Crystal  Space group  experimental value  Method  Result
russellite Bi2WO6  -  density = 9.5 g/cm³  HSEsol  calculated least direct gap 3.24 eV; density 9.55 g/cm³; energy above competing phases -42 meV/atom
NaBaSr2CuSc2O5Te2  Cmme  -  r2SCAN  magnetic moment 0.00 μB per atom